DFT results

ordered W<sub>0.5</sub>Mo<sub>0.5</sub>N (space group P-3m1, trigonal), +2% equibiaxial strain in (0001) / DFT-PBE (remark: doubtful) / energy relative to the unstrained cell: 15.80 meV/atom
calcite-type ZnCO<sub>3</sub>, external pressure of 5 GPa / DFT-PBEsol / lowest optical phonon at the zone centre (negative if imaginary): 148.9 cm⁻¹
Hf1 O3 Zn1 (space group R3c, rhombohedral) / PW91 (remark: doubtful: it includes the strain energy of another functional's geometry) / formation energy: -2.63 eV per atom
Hf5 Si3 (space group P6<sub>3</sub>/mcm, hexagonal), in the unit cell of Ti<sub>5</sub>Si<sub>3</sub> / DFT-PBEsol / mean distance to the nearest neighbour: 2.552 Å / mean distance from the Hf site to its first shell of neighbours: 2.868 Å